{"compound": "In4GaSb5", "space_group": "Imm2", "system": "(100) surface, 4.6 Å film", "method": "PET-MAD-S 1.6 (machine-learned potential)", "surface energy [J/m2]": 0.41}
{"compound": "Mg2CdZnO4", "space_group": "P3m1", "system": "(11-20) surface, 6.7 Å film", "method": "SCAN", "remark": "doubtful: it includes the strain energy of another functional's geometry", "surface energy [J/m2]": 1.14}
{"compound": "Co2NiCu", "space_group": "I4/mmm", "system": "(100) surface, 6.9 Å film", "method": "EAM (force field)", "surface energy [J/m2]": 1.88}
{"compound": "B3 ZnO", "system": "(110) surface plane, 9.7 Å slab", "method": "GGA-PBEsol", "surface energy [J/m2]": 1.05}
{"compound": "HfTaC2", "space_group": "R-3m", "system": "(11-20) surface plane, 4.8 Å slab", "method": "PET-OMAD-S (machine-learned potential)", "surface energy [J/m2]": 3.84}
{"compound": "γ-TiCu", "system": "(110) surface plane, 8.8 Å slab", "method": "LDA", "remark": "doubtful: it includes the strain energy of another functional's geometry", "surface energy [J/m2]": 2.13}
{"compound": "B3N2P", "space_group": "Imm2", "system": "(100) surface plane, 6.9 Å slab", "method": "PET-OMat-S+D3(BJ) (machine-learned potential)", "surface energy [J/m2]": 1.61}
{"compound": "hexagonal TaSi2", "system": "(0001) surface plane, 11.0 Å slab", "method": "GGA-PBE", "surface energy [J/m2]": 2.36}
{"compound": "fcc Pd", "system": "(001) surface plane, 15.5 Å slab", "lab value": "Pd (fcc, Fm-3m): mean surface energy 2.1 J/m²", "method": "rVV10", "remark": "doubtful: it includes the strain energy of another functional's geometry", "surface energy [J/m2]": 1.72}
{"compound": "Pt2GeSi", "space_group": "Pmc21", "system": "(010) surface plane, 12.1 Å slab", "method": "PET-MAD-S 1.6 (machine-learned potential)", "surface energy [J/m2]": 1.77}
{"compound": "TiNbN2", "space_group": "P-6m2", "system": "(11-20) surface, 5.9 Å film", "method": "GGA-PBE", "surface energy [J/m2]": 2.51}
{"compound": "ScNbSiGe", "space_group": "Pmc21", "system": "(010) surface plane, 15.5 Å slab", "method": "GGA-PBE", "remark": "doubtful: it includes the strain energy of another functional's geometry", "surface energy [J/m2]": 2.02}
{"compound": "B2NAs", "space_group": "C2/m", "system": "(010) surface plane, 5.2 Å slab", "method": "GGA-PBE", "surface energy [J/m2]": 0.70}
{"compound": "InGaAl2N4", "space_group": "P3m1", "system": "(11-20) surface, 6.5 Å film", "method": "GGA-PBE", "surface energy [J/m2]": 1.50}
{"compound": "MgCdSSe", "space_group": "P3m1", "system": "(11-20) surface plane, 6.3 Å slab", "method": "SevenNet-0 (machine-learned potential)", "surface energy [J/m2]": 0.39}
{"compound": "MnVO4", "space_group": "Cmmm", "system": "(100) surface plane, 9.5 Å slab", "method": "SevenNet-l3i5 (machine-learned potential)", "surface energy [J/m2]": 0.95}